Computed values

A neutral S-on-Se antisite (site 1 of 2) in InGa3Se2S2 (P3m1) (32-atom cell, from the pure elements) was studied in SevenNet-0+D3(BJ) (machine-learned potential), where its defect formation energy equals -0.3 eV.